Calculated properties

the 180° domain wall on (100) in tetragonal PbTi0.917Zr0.083O3, one random arrangement of 180 sites by r2SCAN+rVV10 → mean bond length of Pb (inside a domain) 2.661 Å, mean bond length of Ti (inside a domain) 1.948 Å, mean bond length of Zr (inside a domain) 2.103 Å, mean bond length of Pb (at the wall) 2.840 Å, mean bond length of Ti (at the wall) 1.971 Å, mean bond length of Zr (at the wall) 2.097 Å